Calculated properties

According to DFT (r2SCAN), the La3IrO7 (101) surface [Cmcm] (top layer O, then O and O, from the bulk band edges) has an electron affinity of 4.69 eV.
According to DFT (r2SCAN), the (001) surface of RbReO4 [I41/a] (ending in 2 O over RbRe, from the bulk band edges) has an electron affinity of 3.16 eV.
According to hybrid DFT (HSE06), the Ba5P4 (001) surface [Cmce] (top layer 2 Ba, then P, from the bulk band edges) has an electron affinity of 0.56 eV.
According to r2SCAN+rVV10, the K(NH3)2NH2 (100) surface [C2221] (top layer 2 H, then 2 H, N, 2 H, 2 N, 2 H and 2 K, from the bulk band edges) has an electron affinity of 1.49 eV.
According to hybrid DFT (HSE06), the (010) surface of LuAlO3 [Pnma] (ending in half a plane of LuO over O, from the bulk band edges) has an electron affinity of -1.23 eV.
According to DFT (r2SCAN), the TiSn9O20 (010) surface [C2/m] (top layer 5 O, then TiSn9O10, from the bulk band edges) has an electron affinity of 5.94 eV.
At the hybrid DFT (HSE06) level, the cubic potassium manganese trifluoride (210) surface (top layer MnF2, then KF, from the bulk band edges) shows an electron affinity of 0.64 eV.
According to DFT (r2SCAN), the Ba2CaF6 (110) surface [Immm] (top layer F, then 2 F, from the bulk band edges) has an electron affinity of 0.47 eV.